An O atom (bonded to 3 In and 1 Zn; 3.88 Å from the defect) at an O vacancy (charge 0; the missing O was bonded to 1 In, 1 Ga and 1 Zn; nearest metals Ga at 1.6 Å, Zn at 1.8 Å, In at 2.0 Å, Zn at 3.4 Å and Ga at 3.5 Å) in amorphous In-Ga-Zn oxide (In:Ga:Zn = 1:2:1) was studied in r2SCAN meta-GGA (remark: such values missed their lab check; a learned potential made the glass), where its C_Q(¹⁷O) equals -2.50 MHz and its η (EFG) equals 0.45.
Within LAK on r2SCAN geometries, an O atom (of a hydroxyl; neighbours Ga at 1.84 Å (which has 4 O), In at 2.17 Å (6 O); H at 0.997 Å; 1.0 Å from the defect) at interstitial H (charge +1; as a hydroxyl; nearest metals Zn at 2.4 Å, Ga at 2.4 Å, In at 2.7 Å, Zn at 3.1 Å and In at 3.1 Å) in amorphous In-Ga-Zn oxide (In:Ga:Zn = 1:3:2) (remark: such values missed their lab check; a learned potential made the glass; the sign means little, as η is near 1) is found to have a C_Q(¹⁷O) of -4.59 MHz and a η (EFG) of 0.75.
Within LAK on r2SCAN geometries, an O atom (bonded to 2 In and 1 Zn; 2.95 Å from the defect) at interstitial H (charge -1; as H on metal; nearest metals Zn at 1.8 Å, In at 1.9 Å, Zn at 2.5 Å, In at 2.7 Å and Ga at 3.3 Å) in amorphous In-Ga-Zn oxide (In:Ga:Zn = 3:1:2) (remark: such values missed their lab check; a learned potential made the glass; usually not the lowest form at this charge; includes a lasting rearrangement of the glass) is found to have a C_Q(¹⁷O) of 5.21 MHz.
An O atom (bonded to 3 Ga; 3.43 Å from the defect) at an O vacancy holding two H (charge 0; as two H on metals; the missing O was bonded to 1 In and 3 Ga; nearest metals Ga at 2.1 Å, Ga at 2.1 Å, In at 2.3 Å, Ga at 2.8 Å and In at 3.5 Å) in non-crystalline In-Ga oxide of metal composition In:Ga = 1:5 was studied in HSE06 on r2SCAN geometries (remark: such values missed their lab check; a learned potential made the glass), where its C_Q(¹⁷O) equals 4.59 MHz.
An O atom (bonded to 1 In, 1 Ga and 1 Zn at 1.85 to 2.07 Å) in amorphous InGaZnO4 of low density (5.24 g/cm³) (defect-free, quenched sample 2) was studied in HSE06 on r2SCAN geometries (remark: such values missed their lab check; a learned potential made the glass), where its C_Q(¹⁷O) equals 4.61 MHz.
An O atom (of a hydroxyl; neighbours Zn at 1.97 Å (which has 4 O), In at 2.20 Å (6 O); H at 0.988 Å; 0.99 Å from the defect) at interstitial H (charge +1; as a hydroxyl; nearest metals Zn at 2.4 Å, In at 2.6 Å, Ga at 2.7 Å, In at 3.1 Å and In at 3.1 Å) in amorphous multicomponent oxide with In, Ga and Zn cations in a mole ratio of 3:1:1 was studied in HSE06 on r2SCAN geometries (remark: such values missed their lab check; a learned potential made the glass), where its C_Q(¹⁷O) equals -4.89 MHz and its η (EFG) equals 0.62.
Within r2SCAN meta-GGA, an O atom (neighbours Ga at 1.81 Å (which has 4 O), Zn at 1.97 Å (4 O), Zn at 2.00 Å (4 O); 2.54 Å from the defect) at interstitial H (charge -1; as H on metal; nearest metals Ga at 1.5 Å, Zn at 2.2 Å, Zn at 2.3 Å, Zn at 2.9 Å and Zn at 3.4 Å) in non-crystalline Ga-Zn oxide of metal composition Ga:Zn = 1:2 (remark: such values missed their lab check; a learned potential made the glass; usually not the lowest form at this charge) is found to have a C_Q(¹⁷O) of -4.13 MHz and a η (EFG) of 0.78.
An O atom (bonded to 3 Ga; 2.92 Å from the defect) at an O vacancy holding one H (charge +1; as H on metal; the missing O was bonded to 3 Ga; nearest metals Ga at 1.8 Å, Ga at 2.0 Å, Ga at 2.3 Å, Ga at 3.1 Å and Ga at 3.2 Å) in Ga2O3 in the amorphous state was studied in LAK on r2SCAN geometries (remark: such values missed their lab check; a learned potential made the glass), where its C_Q(¹⁷O) equals 5.19 MHz.
An O atom (bonded to 3 In; 1.69 Å from the defect) at interstitial H (charge -1; as a hydroxyl; nearest metals In at 2.2 Å, In at 2.4 Å, In at 2.5 Å, In at 3.0 Å and In at 3.4 Å) in In2O3 in the amorphous state was studied in r2SCAN meta-GGA (remark: such values missed their lab check; a learned potential made the glass; it may ionize in a larger cell; metals trap two of the electrons, and in HSE06 such forms are almost never as stable as charge +1), where its C_Q(¹⁷O) equals 5.63 MHz and its η (EFG) equals 0.50.
Within LAK on r2SCAN geometries, an O atom (bonded to 1 In, 1 Ga and 2 Zn; 2.83 Å from the defect) at an O vacancy (charge 0; the missing O was bonded to 2 In and 2 Zn; nearest metals Zn at 1.6 Å, In at 1.9 Å, In at 2.2 Å, Zn at 2.4 Å and In at 3.5 Å) in amorphous multicomponent oxide with In, Ga and Zn cations in a mole ratio of 2:1:1 (remark: such values missed their lab check; a learned potential made the glass) is found to have a C_Q(¹⁷O) of 2.69 MHz.
An O atom (bonded to 2 In and 1 Ga at 1.94 to 2.14 Å) in non-crystalline In-Ga oxide of metal composition In:Ga = 3:1 (non-defective cell, melt-quench realization 1) was studied in r2SCAN with semicore states (remark: such values missed their lab check; a learned potential made the glass), where its C_Q(¹⁷O) equals 2.96 MHz.
Within LAK on r2SCAN geometries, an O atom (bonded to 3 In and 1 Ga; 3.21 Å from the defect) at interstitial H (charge +1; as a hydroxyl; nearest metals In at 2.5 Å, In at 2.6 Å, In at 2.8 Å, In at 2.9 Å and In at 2.9 Å) in amorphous multicomponent oxide with In, Ga and Zn cations in a mole ratio of 10:1:1 (remark: such values missed their lab check; a learned potential made the glass; the structure isn't a minimum in HSE06; includes a lasting rearrangement of the glass) is found to have a C_Q(¹⁷O) of 1.27 MHz.
Within HSE06 on r2SCAN geometries, an O atom (bonded to 3 In and 1 Zn; 3.63 Å from the defect) at interstitial H (charge -1; as a hydroxyl; nearest metals In at 2.3 Å, Zn at 2.4 Å, In at 2.5 Å, Zn at 2.5 Å and In at 2.7 Å) in amorphous In-Ga-Zn oxide (In:Ga:Zn = 4:1:1) (remark: such values missed their lab check; a learned potential made the glass; it may ionize in a larger cell; metals trap two of the electrons, and in HSE06 such forms are almost never as stable as charge +1) is found to have a C_Q(¹⁷O) of 3.29 MHz.
An O atom (bonded to 2 In and 2 Zn; 3.54 Å from the defect) at an O vacancy holding one H (charge -1; as H on metal; the missing O was bonded to 2 In, 1 Ga and 1 Zn; nearest metals In at 1.8 Å, In at 1.9 Å, In at 2.7 Å, In at 3.3 Å and Ga at 3.6 Å) in amorphous multicomponent oxide with In, Ga and Zn cations in a mole ratio of 5:1:3 was studied in LAK on r2SCAN geometries (remark: such values missed their lab check; a learned potential made the glass; it may ionize in a larger cell; metals trap two of the electrons, and in HSE06 such forms are almost never as stable as charge +1), where its C_Q(¹⁷O) equals -2.12 MHz.
Within r2SCAN meta-GGA, an O atom (bonded to 1 In and 3 Zn; 2.43 Å from the defect) at an O vacancy holding one H (charge +1; as H on metal; the missing O was bonded to 3 In; nearest metals In at 2.0 Å, In at 2.5 Å, Zn at 2.8 Å, In at 2.9 Å and In at 3.3 Å) in amorphous multicomponent oxide with In, Ga and Zn cations in a mole ratio of 4:2:3 (remark: such values missed their lab check; a learned potential made the glass) is found to have a C_Q(¹⁷O) of 3.38 MHz and a η (EFG) of 0.87.
An O atom (bonded to 3 Ga; 3.19 Å from the defect) at an O vacancy holding two H (charge +2; as one H on metal and a hydroxyl; the missing O was bonded to 2 Ga and 2 Zn; nearest metals Ga at 1.8 Å, Zn at 2.6 Å, Zn at 2.9 Å, Ga at 3.0 Å and Zn at 3.1 Å) in amorphous Ga-Zn oxide (Ga:Zn = 1:1) was studied in LAK on r2SCAN geometries (remark: such values missed their lab check; a learned potential made the glass), where its C_Q(¹⁷O) equals 5.38 MHz.
Within LAK on r2SCAN geometries, an O atom (bonded to 1 In and 2 Ga; 3.24 Å from the defect) at an O vacancy (charge 0; the missing O was bonded to 1 In and 2 Ga; nearest metals Ga at 1.3 Å, Ga at 1.7 Å, In at 2.5 Å, Ga at 3.1 Å and Ga at 3.4 Å) in amorphous In-Ga-Zn oxide (In:Ga:Zn = 1:4:1) (remark: such values missed their lab check; a learned potential made the glass) is found to have a C_Q(¹⁷O) of 4.44 MHz.
Within LAK on r2SCAN geometries, an O atom (bonded to 1 In and 3 Zn; 3.93 Å from the defect) at an O vacancy holding two H (charge 0; as two H on metals; the missing O was bonded to 3 In and 1 Zn; nearest metals Zn at 1.9 Å, In at 2.1 Å, In at 2.2 Å, In at 2.7 Å and Zn at 3.2 Å) in non-crystalline In-Zn oxide of metal composition In:Zn = 1:1 (remark: such values missed their lab check; a learned potential made the glass; the sign means little, as η is near 1) is found to have a C_Q(¹⁷O) of 2.48 MHz.
An O atom (bonded to 3 Ga; 2.92 Å from the defect) at an O vacancy holding one H (charge +1; as H on metal; the missing O was bonded to 3 Ga; nearest metals Ga at 1.8 Å, Ga at 2.2 Å, Ga at 2.4 Å, Ga at 3.3 Å and Ga at 3.5 Å) in non-crystalline Ga-Zn oxide of metal composition Ga:Zn = 5:1 was studied in LAK on r2SCAN geometries (remark: such values missed their lab check; a learned potential made the glass), where its C_Q(¹⁷O) equals 4.73 MHz.
An O atom (bonded to 2 In and 2 Zn at 1.99 to 2.20 Å) in non-crystalline In-Zn oxide of metal composition In:Zn = 1:3 (non-defective cell, melt-quench realization 1) was studied in r2SCAN meta-GGA (remark: such values missed their lab check; a learned potential made the glass), where its C_Q(¹⁷O) equals 2.21 MHz and its η (EFG) equals 0.81.
An O atom (bonded to 4 Zn; to 1 In and 3 Zn without the defect; 3.79 Å from the defect) at an O vacancy (charge 0; the missing O was bonded to 3 In and 2 Zn; nearest metals In at 1.5 Å, Zn at 2.2 Å, Zn at 2.3 Å, In at 2.6 Å and In at 2.6 Å) in non-crystalline In-Zn oxide of metal composition In:Zn = 1:5 was studied in HSE06 on r2SCAN geometries (remark: such values missed their lab check; a learned potential made the glass), where its C_Q(¹⁷O) equals 1.84 MHz.
Within HSE06 on r2SCAN geometries, an O atom (bonded to 2 In and 2 Ga; 3.50 Å from the defect) at an O vacancy holding two H (charge +2; as one H on metal and a hydroxyl; the missing O was bonded to 2 In, 1 Ga and 1 Zn; nearest metals Ga at 1.9 Å, Zn at 2.4 Å, In at 2.7 Å, In at 3.0 Å and In at 3.7 Å) in amorphous multicomponent oxide with In, Ga and Zn cations in a mole ratio of 3:2:1 (remark: such values missed their lab check; a learned potential made the glass; the sign means little, as η is near 1) is found to have a C_Q(¹⁷O) of -3.28 MHz.
Within LAK on r2SCAN geometries, an O atom (bonded to 2 Ga and 2 Zn at 1.84 to 2.10 Å) in amorphous multicomponent oxide with In, Ga and Zn cations in a mole ratio of 1:1:4 (non-defective cell, melt-quench realization 3) (remark: such values missed their lab check; a learned potential made the glass) is found to have a C_Q(¹⁷O) of 2.08 MHz.
An O atom (bonded to 1 Ga and 3 Zn; 3.51 Å from the defect) at interstitial H (charge -1; as a hydroxyl; nearest metals Zn at 2.4 Å, Zn at 2.4 Å, Zn at 2.6 Å, Ga at 2.7 Å and Ga at 2.8 Å) in amorphous multicomponent oxide with In, Ga and Zn cations in a mole ratio of 1:3:6 was studied in LAK on r2SCAN geometries (remark: such values missed their lab check; a learned potential made the glass; metals trap two of the electrons, and in HSE06 such forms are almost never as stable as charge +1; includes a lasting rearrangement of the glass), where its C_Q(¹⁷O) equals 2.70 MHz.
Within LAK on r2SCAN geometries, an O atom (bonded to 1 In, 1 Ga and 1 Zn; 3.08 Å from the defect) at interstitial H (charge +1; as a hydroxyl; nearest metals Zn at 2.3 Å, Zn at 2.5 Å, Ga at 2.5 Å, In at 2.9 Å and Ga at 3.0 Å) in amorphous multicomponent oxide with In, Ga and Zn cations in a mole ratio of 1:1:2 (remark: such values missed their lab check; a learned potential made the glass) is found to have a C_Q(¹⁷O) of 5.65 MHz.
Within HSE06 on r2SCAN geometries, an O atom (bonded to 2 In and 1 Ga; 3.73 Å from the defect) at interstitial H (charge -1; as a hydroxyl; nearest metals Ga at 2.3 Å, In at 2.7 Å, Ga at 2.9 Å, In at 2.9 Å and Ga at 2.9 Å) in amorphous multicomponent oxide with In, Ga and Zn cations in a mole ratio of 2:2:1 (remark: such values missed their lab check; a learned potential made the glass; metals trap two of the electrons, and in HSE06 such forms are almost never as stable as charge +1) is found to have a C_Q(¹⁷O) of 4.72 MHz.
Within LAK on r2SCAN geometries, an O atom (bonded to 2 In, 1 Ga and 1 Zn; 3.40 Å from the defect) at interstitial H (charge +1; as a hydroxyl; nearest metals Zn at 2.4 Å, Zn at 2.5 Å, In at 2.5 Å, Zn at 2.5 Å and Ga at 2.6 Å) in amorphous multicomponent oxide with In, Ga and Zn cations in a mole ratio of 5:1:6 (remark: such values missed their lab check; a learned potential made the glass) is found to have a C_Q(¹⁷O) of 2.54 MHz.